Calculated properties

With HSE06, we obtain for Sn on Se's site in zinc-blende ZnSe in F-43m a distance between Sn and its nearest neighbor Zn in the 0 charge state of 2.53 Å, a Sn off-site displacement, q = 0 of 0.06 Å, a distance between Sn and its nearest neighbor Zn in the -1 charge state of 2.47 Å, a Sn off-site displacement, q = -1 of 0.06 Å, a distance between Sn and its nearest neighbor Zn in the -2 charge state of 2.45 Å and a Sn off-site displacement, q = -2 of 0.05 Å.